Formula, Space group, System, Method, Remark, Result
amorphous In-Ga-Zn oxide (In:Ga:Zn = 4:2:3), -, "O atom (bonded to 1 In and 2 Ga at 1.80 to 2.17 Å), defect-free, quenched sample 2", r2SCAN, such values missed their lab check; a learned potential made the glass, quadrupole coupling C_Q of ¹⁷O 5.01 MHz; field-gradient asymmetry η 0.45
Si–O bond cleavage in Si(OSiH₃)₂(OCH₃)-OSiH₃ (a cluster model of SiO₂) by HF in aqueous solution, -, "microsolvated by 3 extra waters, 1 mol/L etchant, associative route", PBE0-D3(BJ)/SMD//B3LYP-D4, "this method missed its lab check; in ωB97M-V/SMD it lies below a neighboring minimum, so is no barrier from that side", "Gibbs energy of the second transition state relative to the separated reactants (H transfer, 25 °C) 49.5 kJ/mol; Gibbs energy of the third transition state relative to the separated reactants (Si-O breaks, 25 °C) 52.3 kJ/mol"
Rh_3 on clean TaC(100), -, "lowest-energy geometry found, no chemical reaction with the support", r2SCAN+rVV10, this method missed its lab check, binding energy per atom against isolated adatoms (positive if bound) 0.44 eV; energy to detach one atom as an isolated adatom 0.68 eV; energy per atom relative to the bulk metal 0.62 eV; binding energy per atom against free atoms (positive if bound) 5.16 eV
amorphous InGaZnO4 (cooled at 3 K/ps), -, "O atom (bonded to 1 In and 3 Ga; 3.70 Å from the defect) at an O vacancy (charge +2; the missing O was bonded to 3 In and 1 Zn; nearest metals In at 2.2 Å, In at 2.3 Å, In at 2.6 Å, Zn at 2.7 Å and Ga at 3.1 Å)", HSE06 on r2SCAN geometries, such values missed their lab check; a learned potential made the glass, quadrupole coupling C_Q of ¹⁷O -2.91 MHz
TaN, "P6̄m2, No. 187", "freestanding 1.88 nm thick membrane with (0001) surface orientation, made, 13-atomic-layer slab with two Ta-terminated surfaces", PBEsol on rescaled r2SCAN geometries, functionals differ widely on its moments, largest atomic magnetic moment 0.00 μB
gaseous CFCl2, -, name: dichlorofluoromethyl radical, binary-encounter-Bethe (BEB) theory on Hartree-Fock orbitals with an ωB97M-V threshold, not checked against measurements, electron energy at the peak of the ionization cross section 82 eV
"fluorinated monoclinic HfO2(-111), with 18.3 F per nm²", -, "one impact of a neutral 50 eV Ar atom, incident along the normal, on a line that passes 1.14 Å from F 1.0 Å above the top and 1.30 Å from Hf 0.5 Å below the top, slab at 0 K", r2SCAN molecular dynamics, "not checked against measurements; one trajectory, not a mean", "relaxed depth of the Ar that stays (below the host's highest atom, negative above it) 1.5 Å; distance from the Ar that stays to the nearest O atom (after relaxing) 2.51 Å; number of the slab's bonds left broken (between the atoms that remain, after relaxing) 4; number of new bonds in the slab (between the atoms that remain, after relaxing) 3"
amorphous oxide with a metal composition of In:Ga:Zn = 5:1:3, -, "In atom (bonded to 6 O; 3.97 Å from the defect) at an O vacancy holding two H (charge +2; as one H on metal and a hydroxyl; the missing O was bonded to 2 In and 1 Zn; nearest metals In at 2.0 Å, In at 2.1 Å, Zn at 2.3 Å, In at 3.2 Å and Zn at 3.3 Å)", r2SCAN, "such values missed their lab check, which had only other elements; a learned potential made the glass", quadrupole coupling C_Q of ¹¹⁵In 118 MHz; field-gradient asymmetry η 0.88
transition state for the gas-phase silylation reaction RhCl₃ + SiH₄ → Rh(SiH₃)Cl₂ + HCl, -, along the triplet reaction coordinate, ωB97X-D3(BJ), -, H-Cl distance (forming bond) 1.84 Å; H-Cl Mayer bond order (forming bond) 0.25
zincite (ZnO), -, "Li substituting for Zn, direction-averaged, q = -1, n_def = 1e20 cm⁻³, carrier-phonon scattering not included", r2SCAN + T-matrix and Boltzmann transport, this method missed its lab check on dopants that give free carriers, lattice thermal conductivity at 300 K (with only the defect's mass change) 42.3 W/(m K)
antifluorite Ir₂P, -, "(110) single crystal, transport along [11̄0], fully diffuse surface scattering (p = 0)", r2SCAN + a Boltzmann size-effect model, not checked against measurements; its bulk resistivity comes from a calculation that missed its lab check; the lattice has imaginary phonons at 295 K in one or more functionals, square-wire resistivity at 295 K (5 nm wide) 23.5 μΩ cm; square-wire resistivity at 295 K (10 nm wide) 13.6 μΩ cm; square-wire resistivity at 295 K (20 nm wide) 8.55 μΩ cm
reaction InH₂I(g) → InH₂(g) + I(g), -, -, B2GP-PLYP-D3(BJ)//ωB97X-D3(BJ), not checked against measurements, bond dissociation energy at 0 K 3.11 eV